Calculated properties

## the reaction chain-C6* → 2 CCC* on Ir(211), chain-C6: a chain of bare carbon atoms
rev-vdW-DF2 results
remark: this method missed its lab check; a much lower path may exist
forward activation barrier from the adsorbed reactant: 1.96 eV

## the gas-phase dissociative ionization e⁻ + GeMe(CF3) → GeMe + CF3⁺ + 2 e⁻
B2GP-PLYP-D3(BJ)//ωB97X-D3(BJ) results
remark: not checked against measurements
thermochemical reaction threshold ΔE(0 K): 11.83 eV

## gaseous Se(vinyl), name: vinylselenium
ωB97M-V without VV10//ωB97X-D3(BJ) results
remark: not checked against measurements
average static electronic dipole polarizability: 8.27 Å3

## Ru(0001)-(2×2) with 0.25 ML of O in hcp sites, F atom (bonded to Ta; one of 4 alike) of intact adsorbed TaF5, adsorbate coverage of 0.99 per nm²
PBEsol ΔSCF on r2SCAN+rVV10 geometries results
remark: its lab check passed, but had no case like this
BE(F 1s) relative to the Fermi edge with single-line experimental calibration: 684.47 eV

## dipolar dissociation (DD) channel e⁻ + BF(NH2) → F⁻ + [B(NH2)]⁺ + e⁻ (gas phase)
PBE0-D3(BJ)//ωB97X-D3(BJ) results
remark: not checked against measurements
thermochemical reaction threshold ΔE(0 K): 11.32 eV

## InGaZnO4 (amorphous, quench rate = 3 K/ps), Ga atom (neighbours O at 1.84, 1.86, 1.86 and 1.88 Å; nearest metal Zn at 2.96 Å; 2.57 Å from the defect) at interstitial H (charge 0; as H on metal; nearest metals Zn at 1.7 Å, In at 2.4 Å, Ga at 2.5 Å, Ga at 2.6 Å and In at 3.0 Å)
HSE06 on r2SCAN geometries results
remark: a learned potential made the glass; this form is never the stable one in HSE06
atomic s spin population ρs in the PAW sphere: -0.002 electrons
p spin population ρp inside the atom's PAW sphere: -0.002 electrons
d component of the site-projected spin magnetisation (PAW sphere): 0.000 electrons

## a-Si3N4 surface bearing 4.3 NH2 groups and 4.3 NH groups per nm², reaction N-H* + MoCl5 → N-MoCl4* + HCl at a full inhibitor layer of pinacolborane (bound by HBpin + H* → BC6H12O2* + H2; 1.7 per nm²), less one molecule per cell,, surface cell area 1.16 nm², p = 10 Pa
transition-state theory on HSE06-D3(BJ)//r2SCAN+rVV10 results
remark: not checked against measurements; its edge-sharing tetrahedra may be unusually reactive; one patch of a glass that a learned potential made; the slab has a lower form; with estimated vibrations
log10 of the site-normalized net reaction rate in s⁻¹ at 250 °C, with competing channels neglected: 4.1
log10 of the site-normalized net reaction rate in s⁻¹ at 400 °C, with competing channels neglected: 4.1
log10 of the site-normalized net reaction rate in s⁻¹ at 550 °C, with competing channels neglected: 4.0

## cyclo[CCHCHCHCH](ads) → cyclo[CCCHCHCH](ads) + H(ads) over Si-terminated CoSi2 (111)
optB88-vdW//rev-vdW-DF2 results
remark: not checked against measurements
reaction energy with each species adsorbed separately: 0.13 eV

## amorphous Si2N2O network, one Kr atom
rev-vdW-DF2 on r2SCAN+rVV10 geometries results
remark: not checked against measurements; a learned potential made the glass
gas permeation barrier, taken as the maximum insertion energy along the easiest path through the glass with respect to the free gas (median of 5 supercells): 6.30 eV

## gas-phase reaction [VEt4]2 → 2 VEt4
PBE0-D3(BJ) results
remark: not checked against measurements; a ground state's spin is unsure; a species has a lower, rearranged form; the dimer is a loose pair
dissociation enthalpy at 298 K: 16.6 kJ/mol
entropy of reaction at 298 K and 1 bar: 175 J/(mol K)

## H interstitial near the m-HfO2(001)/a-SiO2 interface, 2.3 Å beyond interface 2 into m-HfO2, bonded neighbors 1 O at defect charge +1 and 2 Hf at defect charge -1
DFT-HSE06 results
remark: one site in one model; a metastable level; its depth differs with its charge; this method missed its lab check
Et − EV (0/-1, m-HfO2): 2.24 eV
EC(m-HfO2) − E(0/-1): 3.44 eV
defect level (0/-1) above EV of a-SiO2: 2.85 eV
depth of the (0/-1) defect level below the conduction band edge of amorphous SiO2: 4.62 eV

## cubic Laves phase ZrMo2
DFT-r2SCAN results
remark: not checked against measurements
(ħω_p)²: 26.0 eV²

## polar Pca2₁ phase of HfO2 with 18.8 cat.% Al and compensating vacancies on 4.69% of O sites, fully relaxed Hf26Al6O61 supercell, one special quasi-random structure
HSE06 on r2SCAN+rVV10 geometries results
remark: not checked against measurements; the polar phase is strongly distorted
theoretical band gap (counting any defect levels): 5.5 eV

## amorphous oxide with a metal composition of In:Ga:Zn = 1:1:2, O atom (bonded to 1 In, 1 Ga and 2 Zn; 2.46 Å from the defect) at interstitial H (charge +1; as a hydroxyl; nearest metals Zn at 2.3 Å, In at 2.6 Å, In at 2.8 Å, Ga at 2.8 Å and Zn at 3.3 Å)
HSE06 on r2SCAN geometries results
remark: such values missed their lab check; a learned potential made the glass
¹⁷O NMR quadrupolar coupling parameter C_Q: -3.74 MHz

## extra indium atom in a borosilicate glass with four B to 15 Si atoms, averaged over the lowest-energy site in each cell
DD-PBE0 on r2SCAN geometries results
remark: not checked against measurements; the glass is a bond-switching model
trap level Et − Ev (3+/1+): 2.48 eV
trap level Et − Ev (1+/0): 7.58 eV

## AlH(CH3)F_ads → AlH(CH3)_ads + F_ads on aluminum-terminated RuAl(100)
harmonic transition-state theory on RPBE//rev-vdW-DF2 results
lg(k_fwd/s⁻¹) at 200 °C: 3.2
lg(k_fwd/s⁻¹) at 300 °C: 4.9
lg(k_fwd/s⁻¹) at 400 °C: 6.2
log10 of the reverse rate constant in s⁻¹ at 300 °C, per site at unit coverages: 9.5
common logarithm of the reaction probability per molecule striking the surface from the gas at 300 °C: 0.0